{"compound": "breaking of the P-O bond of PH(O)(OCH2CH3)-OCH2CH3 by acid hydrolysis with H3O⁺ as the aqueous etchant", "system": "3 additional explicit H₂O, etchant at 1 mol L⁻¹, associative reaction path", "method": "ωB97M-V/SMD//B3LYP-D4", "remark": "this method missed its lab check; the change with temperature is unreliable; a lower path may exist; probably too high, as the hydronium must stay beside the bond", "free energy of activation ΔG_act (80 °C, max. rise from reactants or any prior minimum) [kJ/mol]": 126.9, "common logarithm of the transition-state theory (TST) rate per bond per second in 1 molar etchant at 80 °C": -5.9, "free energy of activation ΔG_act (160 °C, max. rise from reactants or any prior minimum) [kJ/mol]": 141.3, "common logarithm of the transition-state theory (TST) rate per bond per second in 1 molar etchant at 160 °C": -4.1}
{"compound": "aqueous cleavage of the In-O bond of In(OH)2(H2O)-OZn(OH)(H2O)2 (a cluster model of an oxide of In, Ga, Zn or Sn, such as IGZO or ITO) by OH⁻", "system": "3 additional explicit water molecules, 1 M etchant, hydrolysis", "method": "ωB97M-V/SMD//B3LYP-D4", "remark": "this method missed its lab check; the change with temperature is unreliable; the metal has fewer neighbors than in many solids, so may react far more easily than its film; the metal may hold too few waters; ωB97M-V's barriers on metals are below measured ones; forms with a further bridge, which can be much lower, were left out", "free energy of activation ΔG_act (80 °C, max. rise from reactants or any prior minimum) [kJ/mol]": 38.7, "common logarithm of the transition-state theory (TST) rate per bond per second in 1 molar etchant at 80 °C": 7.1}
{"compound": "scission by aqueous OH⁻ of the Ge–N bond in a Ge(OH)3-NHGe(OH)3 cluster modeling the oxidized surface of germanium nitride", "system": "3 additional explicit H₂O, etchant at 1 mol L⁻¹, associative reaction path", "method": "ωB97M-V/SMD//B3LYP-D4", "remark": "this method missed its lab check; the change with temperature is unreliable", "free energy of activation ΔG_act (80 °C, max. rise from reactants or any prior minimum) [kJ/mol]": 29.2, "common logarithm of the transition-state theory (TST) rate per bond per second in 1 molar etchant at 80 °C": 8.5}
{"compound": "Si-H bond cleavage in Si(OSiH3)(SiH3)2-H (cluster model of Si native oxide) by aqueous HF2⁻", "system": "3 additional explicit H₂O, etchant at 1 mol L⁻¹, associative reaction path", "method": "ωB97M-V/SMD//B3LYP-D4", "remark": "this method missed its lab check; the change with temperature is unreliable; rough, as its top isn't a saddle", "free energy of activation ΔG_act (80 °C, max. rise from reactants or any prior minimum) [kJ/mol]": 93.6, "common logarithm of the transition-state theory (TST) rate per bond per second in 1 molar etchant at 80 °C": -1.0}
{"compound": "aqueous cleavage of the Si-N bond of Si(OPO(OH)2)(OH)2-NHSiH3 (a cluster model of nitride in phosphoric acid) by water (helped by H3PO4)", "system": "3 additional explicit H₂O, etchant at 1 mol L⁻¹, associative reaction path", "method": "ωB97M-V/SMD//B3LYP-D4", "remark": "this method missed its lab check; the change with temperature is unreliable; ωB97M-V's Si-N barriers are far below those from measured etch rates", "free energy of activation ΔG_act (80 °C, max. rise from reactants or any prior minimum) [kJ/mol]": 29.9, "common logarithm of the transition-state theory (TST) rate per bond per second in 1 molar etchant at 80 °C": 8.4, "free energy of activation ΔG_act (160 °C, max. rise from reactants or any prior minimum) [kJ/mol]": 49.0, "common logarithm of the transition-state theory (TST) rate per bond per second in 1 molar etchant at 160 °C": 7.0}
{"compound": "aqueous cleavage of the In-N bond of [In(OH)3-NH2]⁻ (a cluster model of InN in an alkali) by F⁻", "system": "3 additional explicit waters, etchant concentration 1 mol/L, via initial coordination of the entering group to the metal", "method": "ωB97M-V/SMD//B3LYP-D4", "remark": "this method missed its lab check; the change with temperature is unreliable; continuum solvation is poor at so high a charge; the metal has fewer neighbors than in many solids, so may react far more easily than its film; the metal may hold too few waters; ωB97M-V's barriers on metals are below measured ones", "free energy of activation ΔG_act (80 °C, max. rise from reactants or any prior minimum) [kJ/mol]": 27.0, "common logarithm of the transition-state theory (TST) rate per bond per second in 1 molar etchant at 80 °C": 8.9}
{"compound": "acid-mediated hydrolysis of the boron–fluorine bond of the [B(OH)F2–F]⁻ ion by H3O⁺ in aqueous medium", "system": "with 3 extra water molecules treated explicitly, 1 mol L⁻¹ etchant, via a dissociative pathway", "method": "ωB97M-V/SMD//B3LYP-D4", "remark": "this method missed its lab check; the change with temperature is unreliable; rough, as its top isn't a saddle", "free energy of activation ΔG_act (80 °C, max. rise from reactants or any prior minimum) [kJ/mol]": 82.2, "common logarithm of the transition-state theory (TST) rate per bond per second in 1 molar etchant at 80 °C": 0.7, "free energy of activation ΔG_act (160 °C, max. rise from reactants or any prior minimum) [kJ/mol]": 96.0, "common logarithm of the transition-state theory (TST) rate per bond per second in 1 molar etchant at 160 °C": 1.4}
{"compound": "Si-N bond breaking by acid hydrolysis (H3O⁺ in water, Si3N4 cluster model Si(OH)3-NH2)", "system": "no further explicit waters, etchant at 1 mol/L, associative path", "method": "ωB97M-V/SMD//B3LYP-D4", "remark": "this method missed its lab check; the change with temperature is unreliable; with so few waters the separated reactants lie too high, so the etchant seems too reactive; ωB97M-V's Si-N barriers are far below those from measured etch rates", "free energy of activation ΔG_act (80 °C, max. rise from reactants or any prior minimum) [kJ/mol]": 69.5, "common logarithm of the transition-state theory (TST) rate per bond per second in 1 molar etchant at 80 °C": 2.6, "free energy of activation ΔG_act (160 °C, max. rise from reactants or any prior minimum) [kJ/mol]": 69.8, "common logarithm of the transition-state theory (TST) rate per bond per second in 1 molar etchant at 160 °C": 4.5}